Relaxed structures from a DFT study of an ordered monolayer of the sulfonic acid C18H38O3S (R-SO3H → RSO3* + ½ H2, R = octadecyl) on bare Ag(111)

They can include metastable forms, forms that only their symmetry keeps from distorting, and reference structures, such as a clean host or a free molecule. Many lattices were held, and may come from another functional. Learned potentials proposed many of the starting structures, and made any amorphous part.

A slab (12 Ag, 18 C, 37 H, 3 O and 1 S atoms), relaxed in rev-vdW-DF2 with the first 6 atoms held:
71
Lattice="-4.3238 2.4964 0 0 -4.9927 0 0 0 54" pbc="T T F"
Ag 0 -3.328 1
Ag -1.441 -0.832 1
Ag -2.882 1.664 1
Ag -2.883 -1.664 3.354
Ag 0 -1.664 3.354
Ag -1.441 0.832 3.354
Ag -4.311 -2.492 5.741
Ag -1.431 -2.508 5.74
Ag -2.885 -0.001 5.742
Ag -1.426 -0.818 8.023
Ag -4.291 -0.852 8.12
Ag -2.886 1.645 8.081
O -1.435 -1.024 10.268
O -2.66 -3.166 10.373
O -0.193 -3.147 10.481
S -1.447 -2.419 10.77
C -1.574 -2.227 12.543
H -0.37 -0.446 12.496
H -2.57 -1.774 12.677
H -1.587 -3.245 12.967
C -0.48 -1.342 13.133
H -3.833 0.625 13.094
H -3.998 -1.604 14.562
C -0.827 -0.938 14.569
H -1.822 -0.451 14.57
C -4.141 -2.488 15.215
H -0.937 -1.843 15.199
H -3.151 -2.984 15.275
H -1.239 -4.034 16.536
C -0.243 -4.516 16.606
H -3.428 -0.181 16.583
C -3.586 -1.047 17.256
H -0.383 -0.402 17.266
H -2.596 -1.534 17.357
H -0.713 -2.551 18.517
C -4.049 -0.545 18.624
H -2.893 1.285 18.602
H -4.215 -1.409 19.297
C -3.071 0.428 19.281
H -2.087 -0.068 19.401
H -0.204 -1.05 20.516
H -2.378 -2.227 20.625
C -3.547 0.944 20.638
C -2.566 -3.083 21.301
H -3.732 0.087 21.314
H -1.586 -3.586 21.426
H -4.029 -2.069 22.532
H -1.882 -0.74 22.641
C -3.046 -2.565 22.656
C -2.071 -1.595 23.319
H -3.228 1.57 23.333
H -1.09 -2.094 23.451
H -3.541 -0.575 24.537
C -2.56 -1.074 24.67
H -1.405 0.758 24.677
H -2.751 -1.931 25.346
C -1.59 -0.106 25.345
H -0.607 -0.602 25.474
H -3.065 0.899 26.568
H -0.925 -2.771 26.747
C -2.087 0.395 26.701
C -1.12 -3.644 27.399
H -2.286 -0.473 27.36
H -0.14 -4.145 27.527
H -2.591 -2.646 28.63
C -1.619 -3.159 28.761
H -0.436 -1.329 28.851
H -1.825 0.959 29.405
C -0.635 -2.225 29.462
H -3.992 -0.231 29.632
H -1.016 -1.889 30.439

A slab (12 Ag, 18 C, 37 H, 3 O and 1 S atoms), relaxed in rev-vdW-DF2 with the first 6 atoms held:
71
Lattice="-4.3238 2.4964 0 0 -4.9927 0 0 0 54" pbc="T T F"
Ag 0 -3.328 1
Ag -1.441 -0.832 1
Ag -2.882 1.664 1
Ag -2.883 -1.664 3.354
Ag 0 -1.664 3.354
Ag -1.441 0.832 3.354
Ag -4.314 -2.494 5.739
Ag -1.447 -2.504 5.739
Ag -2.89 0.012 5.736
Ag -1.428 -0.835 8.011
Ag -2.888 -3.304 8.135
Ag -0.024 -3.332 8.068
O -1.622 -0.791 10.248
O -4.089 -0.775 10.355
O -2.834 1.344 10.509
S -2.833 -0.11 10.768
C -2.73 -0.37 12.535
H -0.584 -0.242 12.486
H -2.85 -1.461 12.634
H -3.611 0.125 12.978
H -1.37 -3.786 13.131
C -1.409 0.102 13.136
H -1.306 -1.55 14.525
H -3.397 -2.86 14.573
C -1.236 -0.445 14.557
H -2.078 -0.111 15.195
C -4.24 2.444 15.221
H -4.175 -1.445 15.293
H -4.129 0.724 16.527
H -1.9 -3.072 16.637
C -4.064 1.827 16.61
C -2.748 -2.792 17.293
H -0.587 -0.368 17.257
H -2.691 -1.69 17.402
H -2.626 0.442 18.548
C -2.569 -3.45 18.663
H -0.406 -3.346 18.693
H -3.418 1.819 19.318
C -1.256 -3.083 19.353
H -1.204 -1.984 19.483
H -1.119 0.131 20.582
C -1.07 -3.762 20.712
H -3.232 -1.151 20.739
H -1.92 -3.501 21.373
C -4.082 -0.898 21.403
H -4.036 0.201 21.539
H -3.94 -2.682 22.622
C -3.89 -1.583 22.757
H -1.728 -1.473 22.773
H -0.412 -3.822 23.423
C -2.574 -1.22 23.443
H -2.525 -0.122 23.584
H -2.431 -3.011 24.651
C -2.377 -1.913 24.792
H -0.215 -1.813 24.807
H -3.221 -1.657 25.462
C -1.059 -1.557 25.476
H -1.005 -0.459 25.618
H -0.919 -3.349 26.68
C -0.869 -2.251 26.825
H -3.031 0.339 26.864
H -1.718 -2 27.489
C -3.882 0.603 27.521
H -3.825 1.702 27.655
H -3.752 -1.177 28.74
C -3.707 -0.08 28.878
H -1.529 0.03 28.956
H -0.239 -2.319 29.528
C -2.401 0.296 29.575
H -2.352 -3.611 29.762
H -2.295 -0.215 30.545

A slab (12 Ag, 18 C, 37 H, 3 O and 1 S atoms), relaxed in rev-vdW-DF2 with the first 6 atoms held:
71
Lattice="-4.3238 2.4964 0 0 -4.9927 0 0 0 54" pbc="T T F"
Ag 0 -3.328 1
Ag -1.441 -0.832 1
Ag -2.882 1.664 1
Ag -2.883 -1.664 3.354
Ag 0 -1.664 3.354
Ag -1.441 0.832 3.354
Ag -4.309 -2.498 5.733
Ag -1.443 -2.507 5.734
Ag -2.881 0.01 5.736
Ag -1.435 -0.816 8.009
Ag -4.296 -0.85 8.053
Ag -2.891 1.651 8.135
O -1.342 -1.016 10.247
O -0.119 -3.161 10.338
O -2.581 -3.136 10.513
S -1.321 -2.408 10.761
C -1.135 -2.195 12.526
H -2.333 -0.411 12.48
H -0.132 -1.747 12.622
H -1.117 -3.207 12.965
H -3.18 -1.824 13.128
C -2.208 -1.296 13.13
C -1.825 -0.867 14.548
H -0.832 -0.375 14.517
H -2.975 0.963 14.541
H -1.696 -1.76 15.191
C -2.825 0.085 15.198
H -3.814 -0.409 15.273
H -1.393 -3.942 16.497
H -3.535 -2.598 16.559
C -2.384 0.563 16.581
H -2.233 -0.31 17.244
C -3.366 1.533 17.235
H -0.028 -1.456 17.345
H -1.911 -2.455 18.48
C -2.896 -2.95 18.596
H -4.058 -1.125 18.579
C -3.871 -1.98 19.258
H -2.719 1.183 19.271
H -0.529 0.019 19.387
H -2.404 -0.96 20.476
H -0.229 -2.135 20.594
C -3.384 -1.458 20.608
C -0.033 -2.986 21.275
H -3.195 -2.313 21.286
H -1.011 -3.487 21.415
H -2.885 0.542 22.48
H -0.708 -0.635 22.612
C -3.862 0.04 22.62
C -0.512 -1.489 23.29
H -3.665 -0.811 23.3
H -1.49 -1.992 23.427
H -3.365 -2.957 24.498
C -0.016 -0.968 24.637
H -1.189 -4.141 24.653
C -0.989 -0.01 25.32
H -4.138 0.672 25.309
H -1.965 -0.516 25.456
H -3.837 -1.491 26.534
C -0.487 -4.497 26.672
H -1.659 -2.677 26.722
H -0.281 -0.37 27.33
C -1.459 -3.55 27.373
H -2.435 0.935 27.502
H -4.314 -0.051 28.6
C -0.959 -3.064 28.734
H -2.163 -1.248 28.821
H -0.748 -3.938 29.377
C -1.945 -2.135 29.438
H -2.904 -2.647 29.627
H -1.556 -1.785 30.407

A slab (28 Ag, 36 C, 74 H, 6 O and 2 S atoms), relaxed in rev-vdW-DF2 with the first 14 atoms held:
146
Lattice="-10.089 -2.4964 0 0 -4.9927 0 0 0 54" pbc="T T F"
Ag -7.206 -5.825 1
Ag -4.324 -5.825 1
Ag -8.648 -3.328 1
Ag -5.765 -3.328 1
Ag -2.882 -3.328 1
Ag 0 -3.328 1
Ag -1.441 -0.832 1
Ag -8.648 -6.657 3.354
Ag -7.206 -4.161 3.354
Ag -4.324 -4.161 3.354
Ag -1.441 -4.161 3.354
Ag -5.765 -1.664 3.354
Ag -2.883 -1.664 3.354
Ag 0 -1.664 3.354
Ag -8.688 -5.002 5.73
Ag -5.776 -5.014 5.703
Ag -2.912 -5.005 5.734
Ag -0.019 -4.991 5.745
Ag -7.237 -2.52 5.702
Ag -4.331 -2.502 5.734
Ag -1.46 -2.521 5.753
Ag -7.218 -5.865 7.98
Ag -5.795 -3.362 8.035
Ag -1.457 -0.855 8.024
Ag -4.387 -5.859 8.105
Ag -8.668 -3.322 8.067
Ag -2.934 -3.329 8.094
Ag -0.044 -3.348 8.159
O -7.237 -5.622 10.216
O -1.674 -0.713 10.263
O -2.987 -3.622 10.418
O -8.507 -3.52 10.386
O -4.139 -5.797 10.489
O -9.687 -5.683 10.57
S -2.897 -5.053 10.791
S -8.431 -4.944 10.79
H -1.681 -1.992 12.339
H -7.08 -1.815 12.277
C -8.06 -4.914 12.544
C -2.639 -5.07 12.563
H -7.242 -4.179 12.608
H -1.803 -4.364 12.69
H -3.542 -4.635 13.022
C -7.611 -6.273 13.082
H -8.943 -4.497 13.053
C -2.276 -1.461 13.103
H -8.49 -6.887 13.349
H -3.192 -2.056 13.264
H -5.822 -5.47 13.969
H -5.621 -2.978 13.975
H -0.463 -3.243 14.129
H -0.577 -0.705 14.191
C -6.671 -6.11 14.279
C -1.458 -1.346 14.394
C -6.12 -2.439 14.806
C -0.974 -2.688 14.939
H -7.178 -5.567 15.1
H -6.955 -3.089 15.134
H -1.84 -3.311 15.232
H -2.038 -0.815 15.175
H -4.286 -1.63 15.614
H -4.088 -4.137 15.701
H -9.081 -6.919 15.829
H -9.251 -4.4 15.818
C -5.131 -2.258 15.956
C -0.016 -2.541 16.121
C -4.59 -3.573 16.513
C -9.573 -6.367 16.653
H -5.436 -4.21 16.839
H -5.618 -1.69 16.773
H -0.519 -1.992 16.942
H -0.331 -4.506 16.976
H -2.771 -2.751 17.349
H -2.584 -5.267 17.437
H -7.744 -5.561 17.484
H -7.55 -3.086 17.523
C -3.619 -3.383 17.677
C -8.588 -6.202 17.809
C -3.081 -4.694 18.244
C -8.041 -2.53 18.345
H -4.121 -2.814 18.483
H -9.079 -5.648 18.634
H -3.928 -5.326 18.579
H -8.882 -3.169 18.678
H -1.258 -3.867 19.067
H -6.017 -4.233 19.235
H -6.21 -1.715 19.163
H -1.071 -1.39 19.155
C -2.104 -4.498 19.402
C -7.053 -2.351 19.497
C -6.509 -3.667 20.049
C -1.562 -0.817 19.966
H -2.6 -3.928 20.21
H -7.544 -6.78 20.316
H -2.407 -1.448 20.306
H -7.352 -4.3 20.387
H -9.822 -2.49 20.777
H -9.637 -5.005 20.867
H -4.681 -2.841 20.863
H -4.482 -5.356 20.964
C -0.577 -0.623 21.118
C -5.524 -3.475 21.202
C -0.035 -1.934 21.68
C -4.98 -4.784 21.77
H -1.069 -5.044 21.928
H -6.017 -2.902 22.013
H -0.879 -2.564 22.025
H -5.824 -5.415 22.108
H -8.291 -3.607 22.482
H -8.103 -6.121 22.579
H -3.16 -3.944 22.586
H -2.954 -1.465 22.711
C -9.134 -4.236 22.827
C -4.003 -4.577 22.926
C -8.591 -5.546 23.391
C -3.455 -0.885 23.511
H -9.622 -3.662 23.638
H -9.435 -6.176 23.735
H -4.503 -3.999 23.728
H -4.296 -1.515 23.856
H -6.755 -4.729 24.191
H -1.638 -5.021 24.311
H -6.567 -2.243 24.321
C -7.603 -5.348 24.539
H -1.443 -2.551 24.465
C -2.477 -0.66 24.663
C -7.072 -6.657 25.119
H -8.09 -4.764 25.343
C -1.922 -1.951 25.263
H -2.977 -5.067 25.46
H -7.922 -2.292 25.451
H -2.757 -2.567 25.644
H -5.262 -5.825 25.956
H -0.08 -1.096 26.001
H -5.052 -3.359 26.095
H -9.977 -6.124 26.218
C -6.109 -6.454 26.288
C -0.915 -1.71 26.388
C -5.581 -2.772 26.865
C -0.367 -3.002 26.989
H -6.62 -5.878 27.081
H -6.404 -3.399 27.244
H -1.391 -1.104 27.18
H -1.173 -3.601 27.442
H -4.879 -2.599 27.696
H -9.707 -5.298 27.772

A slab (28 Ag, 36 C, 74 H, 6 O and 2 S atoms), relaxed in rev-vdW-DF2 with the first 14 atoms held:
146
Lattice="-10.089 -2.4964 0 0 -4.9927 0 0 0 54" pbc="T T F"
Ag -7.206 -5.825 1
Ag -4.324 -5.825 1
Ag -8.648 -3.328 1
Ag -5.765 -3.328 1
Ag -2.882 -3.328 1
Ag 0 -3.328 1
Ag -1.441 -0.832 1
Ag -8.648 -6.657 3.354
Ag -7.206 -4.161 3.354
Ag -4.324 -4.161 3.354
Ag -1.441 -4.161 3.354
Ag -5.765 -1.664 3.354
Ag -2.883 -1.664 3.354
Ag 0 -1.664 3.354
Ag -8.689 -5.008 5.709
Ag -5.783 -5.008 5.721
Ag -7.237 -2.531 5.722
Ag -1.474 -2.507 5.708
Ag -0.023 -0.015 5.717
Ag -2.919 -4.999 5.756
Ag -4.351 -2.493 5.752
Ag -7.259 -5.869 7.971
Ag -0.033 -3.375 8.033
Ag -5.771 -3.31 8.041
Ag -1.493 -0.834 8.046
Ag -8.676 -3.373 8.097
Ag -2.916 -3.322 8.108
Ag -4.337 -5.817 8.178
O -10.052 -3.486 10.103
O -1.178 -3.13 10.108
O -7.372 -5.494 10.171
O -6.014 -3.437 10.308
O -4.94 -5.628 10.593
S -6.178 -4.839 10.778
H -2.536 -0.703 10.9
S -0.6 -2.036 10.971
C -2.02 -1.242 11.711
O -9.831 -5.03 12.03
H -2.682 -2.061 12.04
H -7.94 -3.09 12.178
C -6.584 -4.744 12.529
H -0.925 -4.543 12.5
H -3.403 -4.074 12.578
H -7.304 -5.561 12.674
C -1.645 -5.3 12.854
C -7.188 -3.399 12.924
H -6.393 -2.635 12.92
H -5.656 -4.963 13.079
C -2.902 -4.623 13.401
H -3.62 -5.404 13.721
H -1.143 -0.881 13.654
H -9.019 -6.689 14.033
H -8.68 -4.221 14.234
H -4.405 -2.463 14.241
C -7.849 -3.497 14.301
H -1.916 -2.901 14.268
C -2.645 -3.676 14.57
C -8.378 -2.158 14.809
H -7.532 -6.455 14.966
H -7.131 -3.909 15.039
C -3.929 -3.019 15.074
H -2.165 -4.233 15.399
H -4.654 -3.807 15.359
H -5.474 -5.85 15.902
H -10.061 -2.918 15.932
H -0.068 -2.867 15.934
H -2.993 -1.292 15.988
C -9.169 -2.287 16.111
C -3.725 -2.079 16.26
C -9.601 -5.938 16.699
C -5.021 -1.426 16.738
H -8.701 -5.337 16.931
H -8.563 -2.834 16.86
H -5.757 -2.213 16.996
H -3.267 -2.64 17.097
H -6.58 -4.271 17.569
H -4.094 -4.703 17.68
H -1.306 -4.115 17.704
H -1.184 -1.573 17.838
C -4.831 -5.491 17.937
C -0.372 -3.574 17.955
C -6.129 -4.838 18.408
C -0.718 -2.231 18.595
H -9.941 -6.707 18.696
H -6.864 -5.626 18.666
H -4.383 -6.061 18.774
H -9.871 -4.22 18.899
H -7.709 -2.71 19.232
H -5.214 -3.116 19.347
H -2.601 -2.818 19.485
C -5.945 -3.907 19.606
H -2.35 -5.296 19.726
C -1.647 -2.349 19.801
C -7.25 -3.265 20.075
H -7.972 -4.061 20.34
H -5.494 -4.473 20.444
H -1.207 -3.042 20.543
C -1.941 -1.009 20.473
H -0.991 -0.559 20.82
H -8.863 -6.148 20.885
H -6.367 -6.51 21.001
C -7.08 -2.322 21.265
H -3.864 -1.561 21.296
H -3.61 -4.067 21.621
C -2.908 -1.124 21.649
C -8.398 -6.696 21.729
H -9.108 -2.513 21.989
H -6.616 -2.872 22.108
C -3.192 -4.788 22.348
H -2.506 -1.844 22.386
H -10.046 -4.606 22.537
H -7.551 -4.937 22.669
H -2.237 -4.342 22.69
C -8.254 -5.754 22.924
H -5.097 -5.371 23.181
C -9.585 -5.159 23.38
C -4.142 -4.934 23.534
H -0.199 -3.485 23.619
H -4.848 -2.887 23.555
H -7.787 -6.301 23.768
H -3.724 -5.667 24.249
H -1.182 -0.623 24.186
C -4.433 -3.626 24.267
H -8.773 -3.402 24.356
C -9.468 -4.233 24.59
H -3.483 -3.19 24.634
C -0.725 -1.163 25.036
H -6.323 -4.296 25.067
H -1.413 -1.997 25.27
H -9.006 -4.785 25.431
C -5.4 -3.807 25.436
H -6.226 -1.807 25.414
H -10.026 -6.878 26.034
C -5.778 -2.508 26.145
H -4.96 -4.51 26.168
C -0.62 -0.23 26.241
H -1.601 -4.799 26.512
H -4.862 -2.008 26.519
H -7.646 -3.249 26.926
H -0.228 -0.762 27.124
H -7.664 -5.733 27.267
C -6.752 -2.721 27.304
C -7.18 -6.416 27.984
H -6.291 -3.396 28.046
H -6.312 -5.885 28.408
H -7.892 -6.602 28.803

A slab (28 Ag, 36 C, 74 H, 6 O and 2 S atoms), relaxed in rev-vdW-DF2 with the first 14 atoms held:
146
Lattice="-5.7651 -4.9927 0 1.4413 -7.4891 0 0 0 54" pbc="T T F"
Ag -4.324 -10.818 1
Ag -2.882 -8.321 1
Ag 0 -8.321 1
Ag -4.324 -5.825 1
Ag -1.441 -5.825 1
Ag -2.882 -3.328 1
Ag 0 -3.328 1
Ag -4.324 -9.153 3.354
Ag -1.441 -9.153 3.354
Ag -2.883 -6.657 3.354
Ag 0 -6.657 3.354
Ag -4.324 -4.161 3.354
Ag -1.441 -4.161 3.354
Ag 0 -1.664 3.354
Ag -2.906 -9.957 5.685
Ag -4.349 -7.484 5.741
Ag 1.413 -7.498 5.7
Ag -2.918 -4.994 5.727
Ag -0.052 -4.972 5.698
Ag -1.463 -2.474 5.72
Ag -1.463 -7.471 5.751
Ag -4.348 -10.791 7.91
Ag -2.928 -3.311 8.033
Ag -2.902 -8.322 8.087
Ag -0.048 -8.337 8.097
Ag -4.365 -5.787 8.075
Ag -1.517 -5.792 8.104
Ag -0.071 -3.323 8.058
O -4.503 -10.932 10.098
O -3.205 -8.289 10.42
O -0.019 -8.019 10.447
O -4.248 -6.06 10.398
O 0.1 -3.091 10.359
O -1.176 -5.845 10.463
S 0.081 -6.572 10.737
S -4.387 -7.48 10.795
H -3.473 -10.3 12.209
H -4.696 -4.547 12.231
C 0.458 -6.406 12.492
C -4.456 -7.494 12.593
C -3.807 -11.218 12.722
H -2.359 -7.846 12.828
H -0.127 -5.541 12.845
H -4.777 -8.513 12.863
H -5.266 -6.793 12.859
H -2.801 -6.138 12.852
H 0.062 -7.315 12.971
C -3.112 -7.135 13.213
H -2.799 -4.1 13.905
H -1.729 -9.868 13.956
C -3.455 -11.148 14.206
C -3.416 -3.348 14.432
H -4.072 -10.376 14.709
C -3.113 -7.168 14.746
H -5.155 -4.615 14.703
H -1.009 -7.599 14.851
H -1.393 -5.879 14.91
H -3.448 -8.162 15.101
H -3.842 -6.437 15.146
C -1.715 -6.868 15.289
H -0.919 -3.692 15.64
H -1.337 -1.978 15.743
C -3.038 -3.311 15.909
C -1.571 -2.972 16.174
H -2.239 -10.066 16.434
H -3.271 -4.292 16.37
H 0.579 -7.278 16.673
C -1.541 -6.89 16.806
H 0.167 -5.568 16.782
H -1.821 -7.885 17.204
C -0.094 -6.565 17.188
H -2.23 -6.166 17.282
H -4.87 -8.324 17.46
H -5.31 -6.617 17.587
C -1.234 -2.979 17.664
C 0.217 -2.63 17.986
H -1.47 -3.977 18.083
H -1.904 -2.27 18.19
H -4.87 -4.44 18.436
H -3.868 -10.225 18.573
C 0.214 -6.588 18.684
C -4.092 -11.23 18.983
H -0.017 -7.59 19.096
H -0.453 -5.882 19.215
H -3.127 -7.994 19.319
H -3.58 -6.293 19.457
C 0.507 -2.666 19.486
C -3.817 -7.304 19.844
H 0.27 -3.674 19.879
H -0.182 -1.973 20.008
H -3.053 -4.094 20.208
H -2.069 -9.884 20.355
C -3.739 -11.258 20.469
C -3.723 -3.404 20.759
H -5.393 -4.777 20.878
H -4.406 -10.566 21.019
H -1.404 -7.674 21.162
C -3.534 -7.35 21.344
H -1.866 -5.976 21.304
H -3.764 -8.363 21.73
C -2.092 -6.988 21.693
H -4.226 -6.664 21.871
H -1.246 -3.754 22.017
C -3.378 -3.439 22.247
H -1.713 -2.057 22.166
H -3.591 -4.451 22.647
C -1.928 -3.07 22.56
H -2.614 -10.244 22.795
H 0.34 -7.347 22.981
H -0.126 -5.65 23.119
C -1.79 -7.03 23.19
C -0.344 -6.661 23.518
H -2.009 -8.043 23.582
H -2.477 -6.346 23.725
H 0.524 -3.421 23.864
H 0.051 -1.726 24.005
C -1.611 -3.113 24.055
H -1.828 -4.127 24.444
C -0.168 -2.739 24.396
H -2.301 -2.433 24.592
H -5.101 -4.506 24.797
H -4.133 -10.3 24.933
C -0.027 -6.695 25.011
C -4.346 -11.311 25.333
H -0.24 -7.706 25.408
H -0.713 -6.011 25.547
H -3.5 -8.088 25.718
H -3.968 -6.391 25.837
C 0.131 -2.779 25.895
C -4.192 -7.398 26.24
H -0.09 -3.791 26.285
H -0.562 -2.095 26.425
H -3.314 -4.159 26.626
C -4.023 -11.341 26.827
H -2.348 -9.945 26.762
C -2.574 -10.96 27.127
H -4.234 -12.351 27.224
H 1.056 -5.665 27.362
H -1.739 -7.75 27.593
C -3.893 -7.42 27.74
H -2.202 -6.039 27.709
H -4.12 -8.425 28.14
C -2.446 -7.052 28.069
H -3.798 -3.496 28.206
H -4.58 -6.725 28.257
H -2.259 -7.075 29.154

A slab (16 Ag, 18 C, 37 H, 3 O and 1 S atoms), relaxed in rev-vdW-DF2 with the first 8 atoms held:
75
Lattice="-5.7651 0 0 0 -4.9927 0 0 0 54" pbc="T T F"
Ag -2.882 -3.328 1
Ag 0 -3.328 1
Ag -4.324 -0.832 1
Ag -1.441 -0.832 1
Ag -4.324 -4.161 3.354
Ag -1.441 -4.161 3.354
Ag -2.883 -1.664 3.354
Ag 0 -1.664 3.354
Ag -2.885 -4.97 5.739
Ag -4.313 -2.483 5.718
Ag -1.452 -2.478 5.728
Ag -5.757 -0.003 5.724
Ag -0.011 -3.325 8.023
Ag -1.419 -0.823 8.048
Ag -2.883 -3.34 8.092
Ag -4.351 -0.809 8.076
O -3.692 -2.081 10.017
O -1.805 -0.509 10.268
S -2.825 -1.321 11.007
H -1.392 -3.167 11.111
C -1.916 -2.582 11.887
O -3.613 -0.531 11.932
H -2.678 -3.241 12.334
H -0.282 -1.265 12.426
H -5.315 -3.646 12.703
C -0.943 -2.004 12.91
C -0.094 -3.127 13.515
H -1.506 -1.477 13.701
H -0.758 -3.888 13.971
H -4.203 -1.869 14.105
H -3.499 -4.3 14.305
C -4.857 -2.635 14.56
C -4.011 -3.773 15.133
H -5.399 -2.125 15.382
H -4.678 -4.528 15.595
H -2.305 -2.566 15.71
H -1.632 -4.991 15.883
C -2.977 -3.32 16.164
C -2.145 -4.476 16.72
H -3.49 -2.801 16.999
H -2.821 -0.238 17.166
H -0.427 -3.297 17.314
H -5.54 -0.736 17.464
C -1.107 -4.049 17.758
C -0.285 -0.223 18.305
H -1.618 -3.536 18.597
H -0.965 -0.976 18.747
H -4.331 -4.042 18.902
H -3.677 -1.484 19.044
C -5.01 -4.798 19.343
C -4.186 -0.973 19.886
H -5.52 -4.289 20.185
H -4.866 -1.727 20.329
H -2.467 -4.791 20.482
H -1.807 -2.228 20.631
C -3.146 -0.553 20.924
C -2.323 -1.72 21.47
H -3.657 -0.042 21.764
H -3.003 -2.477 21.906
H -0.608 -0.546 22.078
H -5.714 -2.973 22.225
C -1.29 -1.301 22.516
C -0.469 -2.469 23.064
H -1.806 -0.789 23.354
H -1.15 -3.227 23.496
H -4.532 -1.284 23.685
H -3.854 -3.707 23.799
C -5.205 -2.051 24.115
C -4.37 -3.216 24.647
H -5.725 -1.558 24.96
H -5.044 -3.981 25.076
H -2.651 -2.03 25.285
C -3.34 -2.789 25.694
H -2.733 -3.642 26.039
H -3.832 -2.349 26.577

A slab (16 Ag, 18 C, 37 H, 3 O and 1 S atoms), relaxed in rev-vdW-DF2 with the first 8 atoms held:
75
Lattice="2.8826 4.9927 0 -2.8826 4.9927 0 0 0 54" pbc="T T F"
Ag 0 1.664 1
Ag -1.441 4.161 1
Ag 1.441 4.161 1
Ag 0 6.657 1
Ag 0 3.329 3.354
Ag -1.441 5.825 3.354
Ag 1.441 5.825 3.354
Ag 0 8.321 3.354
Ag 1.435 2.497 5.689
Ag 0.002 4.986 5.708
Ag 1.432 7.489 5.686
Ag 0.003 9.977 5.704
Ag -0.032 1.656 8.019
Ag -1.433 4.175 8.025
Ag 1.436 4.175 8.048
Ag -0.015 6.622 8.013
O -0.784 7.811 9.942
O -1.275 3.396 10.2
H -0.198 0.397 10.932
S 0.333 8.097 10.934
C -0.155 9.622 11.734
O 0.473 7.037 11.908
H 1.698 4.463 12.094
H -1.051 5.098 12.448
H 0.426 2.16 12.592
C -2.079 5.043 12.846
C 0.406 1.416 13.412
H -2.089 4.276 13.642
H -0.645 1.384 13.754
H 0.892 3.995 14.241
H -0.529 6.917 14.201
C -1.577 6.883 14.552
C 0.895 3.267 15.077
H -0.153 3.226 15.437
H -1.607 6.149 15.38
H -0.045 8.846 15.832
H 1.342 5.889 15.888
C 1.792 3.793 16.197
C 1.36 5.162 16.724
H -1.076 8.057 17.03
H 0.315 5.098 17.088
H 0.413 0.783 17.476
H -1.123 2.793 17.549
C 2.252 5.698 17.843
C -1.08 2.064 18.381
H 2.28 4.964 18.673
H 0.765 6.973 18.762
H 0.857 2.708 19.102
H -0.702 4.695 19.209
C -0.178 2.612 19.487
C -0.638 3.962 20.038
H -0.124 1.876 20.314
H -1.669 3.863 20.433
H 1.301 4.624 20.735
H -0.275 6.596 20.875
C 0.273 4.515 21.134
C -0.194 5.859 21.697
H 0.346 3.777 21.956
H -1.219 5.747 22.104
H 1.744 6.547 22.371
H 0.128 8.482 22.559
C 0.725 6.414 22.786
C 0.244 7.741 23.374
H 0.826 5.666 23.596
H -0.769 7.604 23.805
H -0.694 3.447 24.02
H -2.303 5.381 24.183
C -1.709 3.32 24.446
C -2.189 4.657 25.012
H 1.28 7.581 25.271
H 2.564 4.526 25.44
H -0.24 5.389 25.664
C -1.253 5.234 26.073
H -1.613 6.205 26.448
H -1.161 4.553 26.934

A slab (16 Ag, 18 C, 37 H, 3 O and 1 S atoms), relaxed in rev-vdW-DF2 with the first 8 atoms held:
75
Lattice="-5.7651 0 0 0 -4.9927 0 0 0 54" pbc="T T F"
Ag -2.882 -3.328 1
Ag 0 -3.328 1
Ag -4.324 -0.832 1
Ag -1.441 -0.832 1
Ag -4.324 -4.161 3.354
Ag -1.441 -4.161 3.354
Ag -2.883 -1.664 3.354
Ag 0 -1.664 3.354
Ag -2.886 -4.974 5.735
Ag -4.316 -2.478 5.725
Ag -1.451 -2.488 5.713
Ag -0.008 -0.004 5.725
Ag -5.753 -3.329 8.025
Ag -2.888 -3.348 8.08
Ag -4.352 -0.825 8.059
Ag -1.42 -0.81 8.057
O -2.059 -2.108 9.975
O -3.964 -0.568 10.301
S -3.023 -1.5 10.989
H -1.421 -4.809 11.341
O -3.672 -2.523 11.783
C -1.978 -0.476 12.029
H -0.45 -1.99 12.251
H -2.673 -4.841 12.611
C -1.058 -1.33 12.895
H -5.227 -4.87 13.117
H -1.676 -1.982 13.539
C -0.116 -0.491 13.766
H -4.512 -2.132 14.027
H -0.699 -4.771 14.382
C -5.037 -1.397 14.665
H -3.353 -0.045 14.916
H -5.713 -1.986 15.315
C -4.012 -0.679 15.543
H -2.64 -2.344 15.624
H -4.526 -4.976 16.237
C -3.164 -1.675 16.337
H -1.459 -0.385 16.721
H -3.837 -2.337 16.918
H -0.811 -2.765 17.269
C -2.138 -1.056 17.285
C -1.318 -2.122 18.016
H -2.655 -0.412 18.024
H -5.361 -0.878 18.452
H -2.007 -2.795 18.564
H -4.721 -3.279 18.875
C -0.276 -1.57 18.988
C -5.223 -2.675 19.657
H -0.78 -0.958 19.764
H -3.498 -1.455 20.144
H -0.145 -3.374 20.174
H -2.848 -3.87 20.448
C -4.174 -2.173 20.649
C -3.351 -3.308 21.26
H -4.674 -1.602 21.457
H -4.031 -4.033 21.746
H -1.627 -2.105 21.796
H -0.96 -4.521 22.022
C -2.302 -2.844 22.271
C -1.478 -3.995 22.849
H -2.807 -2.302 23.097
H -2.158 -4.743 23.298
H -5.539 -2.798 23.439
H -4.878 -0.245 23.605
C -0.445 -3.556 23.887
C -5.374 -4.709 24.443
H -0.962 -3.043 24.724
H -0.276 -0.462 24.916
H -3.652 -3.516 24.97
H -2.954 -0.954 25.189
C -4.315 -4.26 25.45
C -3.478 -0.421 26.001
H -4.811 -3.729 26.284
H -4.112 -1.159 26.521
H -2.716 -0.067 26.713
